Computed values

DFT (PBEsol) gives the (010) surface of MgZn3O4 [Amm2] (3.9 Å film) (remark: doubtful: the cell's symmetry or starting geometry may have kept it from a lower structure) a surface energy of 2.87 J/m².
DFT (PBEsol) predicts that the (11-20) surface of MoP [P-6m2] (6.4 Å film) has a surface energy of 2.67 J/m².